harmonic transition-state theory on RPBE//rev-vdW-DF2 predicts that the dissociation of adsorbed MoO2Cl2 into adsorbed MoOCl2 and O on Cl-covered, Si-terminated tetragonal MoSi2(112) (8.1 Cl nm⁻²) (1.24 nm² of surface per periodic cell) (remark: the layer has a lower arrangement that the search missed; the surface itself rearranges; the layer rearranges into a higher form than its reference, and a lower one may exist; may include a further rebuilding of the surface; may be too fast, as any rise to the separated fragments isn't counted) has a log10 of the reaction probability per collision from the gas (300 °C, if the layer doesn't block it) of -25.2.

r²SCAN predicts that Sb-doped SiGe (F-43m, 3.7×10²⁰ cm⁻³, 1.56% of Si sites substituted) (ordered alloy phase, periodic dopants in the neutral charge state, undoped r2SCAN lattice vectors, spin-orbit effects omitted) (remark: not checked against measurements) has a Fermi level above the conduction band edge (undoped host with as many electrons in rigid bands) of 0.150 eV and a density of states at the Fermi level (undoped host with as many electrons in rigid bands) of 3.7e+21 per eV per cm³.

PBEsol + dilute-defect thermodynamics with r2SCAN vibrations gives the point defect V_Ni in orthorhombic Al3Ni (Pnma, orthorhombic) (remark: the same calculation in r2SCAN missed its lab check on diffusion in compounds) a log10 of the equilibrium concentration per lattice site at 400 °C (stoichiometric crystal) of -7.2, a log10 of the equilibrium concentration per lattice site at 400 °C (0.2 at.% excess Al) of -2.6 and a log10 of the equilibrium concentration per lattice site at 400 °C (0.2 at.% excess Ni) of -10.7.

transition-state theory on rev-vdW-DF2//r2SCAN+rVV10 gives the reaction Ru(tmm)(CO)3 → Ru(tmm)(CO)2* + CO* (Ru(tmm)(CO)3 = tricarbonyl(trimethylenemethane)ruthenium) at a full inhibitor layer of ethanol (bound by EtOH → C2H5O* + ½ H2; 5.4 per nm²) on bare cobalt(0001) (10 Pa gas pressure, 1.47 nm² cell) (remark: not checked against measurements; a spectator ligand has slipped on or left its metal; from a constrained structure, not a true saddle; the inhibitors move aside, over an unknown barrier; the product can fall back, so it assumes a further step that takes 1 s; the top may be a constrained point on the way into the layer; with estimated vibrations) a log10 of the net rate per site in s⁻¹, ignoring competing reactions (150 °C) of -18.9, a log10 of the net rate per site in s⁻¹, ignoring competing reactions (250 °C) of -17.1 and a log10 of the net rate per site in s⁻¹, ignoring competing reactions (350 °C) of -16.8.

r2SCAN ΔSCF on HSE06 geometries gives a Si atom (bonded to 4 C at 1.70 to 1.90 Å; bonded to the added C; 4.0 Å into the 4H-SiC from the interface at the C face (000-1) of 4H-SiC) at interstitial C (charge -2; 5.9 Å into the 4H-SiC from the interface at the C face (000-1) of 4H-SiC) in a stack of SiO2 on the polar faces of 4H-SiC (remark: atoms' shifts narrowly missed their lab check; one small model of the interface; includes a wider rearrangement of the stack; atoms move off their sites; the frozen core made Si's shifts 12% too large in test molecules) a core-level Si 2p binding-energy shift (relative to the same atom without the defect) of -1.98 eV.

r²SCAN predicts that interstitial O at the asymmetric 77° grain boundary (9 -5 -4 -3)/(-3 8 -5 -7) in hcp Ru (site ranked 22 of 116 from the most stable by a learned potential, 1.09 solute atoms per nm²) (remark: not checked against measurements) has a segregation energy from its most stable site in bulk Ru (negative if bound) of -1.64 eV.

GGA-PBEsol gives tetragonal LuZn12 (I4/mmm, tetragonal) (crystal structure from r2SCAN) a ballistic conductance per area (across the (001) plane) of 0.598 ×10¹⁵ S/m², a ballistic conductance per area (across the (100) plane) of 0.407 ×10¹⁵ S/m², a ballistic conductance per area (across the (110) plane) of 0.423 ×10¹⁵ S/m², a ballistic conductance per area (across the (101) plane) of 0.558 ×10¹⁵ S/m² and a ballistic conductance per area (across the (111) plane) of 0.534 ×10¹⁵ S/m².

rev-vdW-DF2//r2SCAN+rVV10 predicts that the reaction HfCl4 → HfCl4* (between the inhibitors) at a full inhibitor layer of bis(dimethylamino)dimethylsilane (bound by SiMe2(NMe2)2 → SiC4H12N* + C2H6N*; 1.3 per nm²) on bare (001) face of TiSi2 in the C54 structure (Strukturbericht notation) (cell footprint 1.57 nm²) (remark: not checked against measurements; the slab has a lower form) has a reaction energy (from the separated reactants to the adsorbed products) of -2.57 eV.

HSE06 on r2SCAN geometries predicts that an O atom (bonded to 2 In and 1 Zn; 1.51 Å from the defect) at interstitial H (charge +1; as a hydroxyl; nearest metals Ga at 2.3 Å, Ga at 2.3 Å, Zn at 2.5 Å, In at 2.9 Å and In at 3.0 Å) in reduced-density amorphous InGaZnO4 (ρ = 5.53 g cm⁻³) (remark: such values missed their lab check; a learned potential made the glass; includes a lasting rearrangement of the glass) has a quadrupole coupling C_Q of ¹⁷O of 3.29 MHz.

HSE06 on r2SCAN geometries predicts that an In atom (bonded to 6 O; 3.92 Å from the defect) at an O vacancy (charge 0; the missing O was bonded to 4 In; nearest metals In at 1.6 Å, In at 2.0 Å, In at 2.2 Å, In at 2.6 Å and Ga at 3.7 Å) in non-crystalline In–Ga–Zn oxide with [In]:[Ga]:[Zn] = 4:1:1 (remark: such values missed their lab check, which had only other elements; a learned potential made the glass; it may ionize in a larger cell) has a quadrupole coupling C_Q of ¹¹⁵In of 274 MHz.

r2SCAN-D4//rev-vdW-DF2 predicts that gaseous GaC2H8N in the saturated vapor over solid Ga3(NMe2)3H6 (crystalline molecular solid, P21/c symmetry, primitive-cell Z = 4) (remark: the same calculation in rev-vdW-DF2 missed its lab check on differences between like compounds; melting and decomposition are ignored; this method overstates metal-organics' vapor pressures, on average over tenfold) has a mole fraction (at the temperature where the vapor pressure is 1 Torr) of 8.4e-07.

GGA-PBEsol gives Ni ad-cluster of 6 atoms on a freestanding MoS2 sheet one layer thick, lacking one in 16 of its top S atoms (adsorption only, no surface reaction) (remark: the same calculation in r2SCAN+rVV10 missed its lab check; the program warned about an electronic state; the flat form isn't level) an energy of the heaped or upright form less the flat-lying form of 0.47 eV.